DFT results

KGaBr₃ (P2₁/m, #11) | r2SCAN+rVV10 | mean energy of the filled bromine 4p states measured from the valence band edge: -1.54 eV
Rb2SiTe2Se (C2/m) | r2SCAN+rVV10 | mean energy of the filled tellurium 5p states measured from the valence band edge: -1.09 eV | number of 4p electrons per selenium atom in filled states: 4.6 | mean energy of the filled selenium 4p states measured from the valence band edge: -2.73 eV
Cs₃InBi₂ (Ibam, #72) | r2SCAN+rVV10 | mean energy of the filled bismuth 6s states measured from the valence band edge: -9.85 eV | number of 6p electrons per bismuth atom in filled states: 4.1 | mean energy of the filled bismuth 6p states measured from the valence band edge: -1.00 eV
Sb₂SeS₂ (C2/m, #12) | r2SCAN+rVV10 | mean energy of the filled sulfur 3p states measured from the valence band edge: -2.78 eV